r2SCAN predicts that scandium dissolved at low concentration in B20 cobalt monosilicide in P213 (remark: it replaces Si) has an enthalpy of solution at saturation of 1.88 eV and a volume difference relative to the pure host of 8.7 Å³ per solute atom.

r2SCAN gives a dilute O solute on N's site in Ti2AlN in P63/mmc an enthalpy of solution at saturation of 0.26 eV and a volume difference relative to the pure host of -1.0 Å³ per solute atom.

r2SCAN predicts that silicon dissolved at low concentration in Ni3Sn-type Ni3In (remark: it replaces In) has an enthalpy of solution at saturation of 0.35 eV and a volume difference relative to the pure host of -8.9 Å³ per solute atom.

r2SCAN gives copper dissolved at low concentration in WFe2 in P63/mmc (remark: it replaces Fe) an enthalpy of solution at saturation of 0.43 eV and a volume difference relative to the pure host of -1.9 Å³ per solute atom.

r2SCAN gives manganese dissolved at low concentration in cementite-type Cr3C (remark: it replaces Cr) an enthalpy of solution at saturation of 0.00 eV, a volume difference relative to the pure host of 0.9 Å³ per solute atom and an impurity moment μ_imp of 2.5 Bohr magnetons.

r²SCAN+rVV10 gives niobium dissolved at low concentration in 1T-titanium diselenide (remark: it replaces Ti) an enthalpy of solution at saturation of 0.21 eV and a volume difference relative to the pure host of -2.0 Å³ per solute atom.

r2SCAN gives a dilute N solute on O's site in Ti6O in P-31c an enthalpy of solution at saturation of 0.03 eV and a volume difference relative to the pure host of 1.0 Å³ per solute atom.

r2SCAN gives magnesium dissolved at low concentration in L10 manganese aluminum (remark: it replaces Mn) an enthalpy of solution at saturation of 0.54 eV and a volume difference relative to the pure host of 7.6 Å³ per solute atom.

r2SCAN gives copper dissolved at low concentration in dichromium boride in Fddd (remark: it replaces Cr) an enthalpy of solution at saturation of 1.20 eV and a volume difference relative to the pure host of 1.3 Å³ per solute atom.

r2SCAN gives lanthanum dissolved at low concentration in Hf3Zn3N in Fd-3m (remark: it replaces Hf) an enthalpy of solution at saturation of 1.96 eV and a volume difference relative to the pure host of 12.6 Å³ per solute atom.

r2SCAN predicts that silver dissolved at low concentration in Hf2TiN2 in C2/m (remark: it replaces Ti) has an enthalpy of solution at saturation of 2.67 eV and a volume difference relative to the pure host of 3.7 Å³ per solute atom.

r2SCAN gives tin dissolved at low concentration in L12 FeNi3 (remark: it replaces Fe) an enthalpy of solution at saturation of 0.49 eV and a volume difference relative to the pure host of 7.4 Å³ per solute atom.

r2SCAN predicts that chromium dissolved at low concentration in CaPt2 in P63/mmc (remark: it replaces Pt) has an enthalpy of solution at saturation of 0.15 eV, a volume difference relative to the pure host of 0.0 Å³ per solute atom and an impurity moment μ_imp of 3.3 Bohr magnetons.

r2SCAN gives aluminum dissolved at low concentration in Ta4C3N in Pm-3m (remark: it replaces Ta) an enthalpy of solution at saturation of 1.36 eV and a volume difference relative to the pure host of -2.9 Å³ per solute atom.

r2SCAN predicts that tantalum dissolved at low concentration in EuZn2Ge2 in P4/nmm (remark: it replaces Zn) has an enthalpy of solution at saturation of 1.06 eV, a volume difference relative to the pure host of 7.0 Å³ per solute atom and an impurity moment μ_imp of 0.2 Bohr magnetons.

r2SCAN predicts that dilute Ba_{Ta} in tantalum nitride in P-62m has an enthalpy of solution at saturation of 5.38 eV and a volume difference relative to the pure host of 10.2 Å³ per solute atom.